Calculated properties

| formula | case | method | remark | quadrupole coupling C_Q of ¹⁷O [MHz] | field-gradient asymmetry η |
|---|---|---|---|---|---|
| amorphous InGaZnO4 of low density (4.75 g/cm³) | O atom (bonded to 2 In and 1 Ga; 2.79 Å from the defect) at an O vacancy holding two H (charge 0; as two H on metals; the missing O was bonded to 2 In and 1 Zn; nearest metals In at 2.1 Å, In at 2.5 Å, Zn at 2.5 Å, Zn at 2.6 Å and Zn at 3.7 Å) | r2SCAN meta-GGA | such values missed their lab check; a learned potential made the glass | 5.87 | 0.76 |